Calculated properties

With HSE06-D3(BJ)//r²SCAN+rVV10, we obtain for the reaction In(CH3)3(g) → In(CH3)2* + CH3* (dissociative adsorption) at two bonded surface atoms (bare Ge and bare Ge) on otherwise H-terminated Ge(110) (1.36 nm² cell) (remark: not checked against measurements) an E_ads of the unreacted molecule (negative = bound) of -0.82 eV and a reaction energy from separated reactants to product of -2.68 eV.

Calculations on the reaction GeH3(g) + H* → GeH4(g) (abstraction by a radical) at a surface Ge atom next to Si on 2×1-reconstructed silicon (001) surface passivated with hydrogen (2.36 nm² cell) with rev-vdW-DF2//r²SCAN+rVV10 (remark: not checked against measurements) yield a binding energy of the reactant to the surface (negative if bound) of -0.23 eV, an overall reaction energy ΔE (isolated reactants → isolated products) of -0.58 eV, a reaction energy from isolated reactants to adsorbed products (before desorption) of -0.77 eV and a desorption energy E_des of the gaseous product of 0.18 eV.

With rev-vdW-DF2//r²SCAN+rVV10, we obtain for the ligand transfer F* + SiCl(CH3)3 → Cl* + SiF(CH3)3, which hands Cl to a top Hf atom (originally bonded to 5 F and 3 O) on HfO2(-111) (monoclinic, fluorinated surface, 18.3 F/nm²) (1.31 nm² cell) (remark: not checked against measurements; the starting site has a lower form; the surface is metastable, as it has a lower form) an adsorption energy E_ads prior to reaction, with negative values for exothermic adsorption of -0.48 eV and a reaction energy ΔE = E(separated products) − E(separated reactants), lowest-energy surface structure found of 0.05 eV.

With r²SCAN+rVV10, we obtain for the ligand transfer F* + Al(C2H5)3 → C2H5* + AlF(C2H5)2, which hands C2H5 to a top Li atom (originally bonded to 5 F) on LiF(100) surface (1.18 nm² cell) (remark: not checked against measurements) an adsorption energy E_ads prior to reaction, with negative values for exothermic adsorption of -1.24 eV, an overall reaction energy, separated reactants to separated products of 1.60 eV, a reaction energy from the separated reactants to the adsorbed products, before desorption of 0.75 eV and a desorption energy (E_des) of the gas-phase product of 0.84 eV.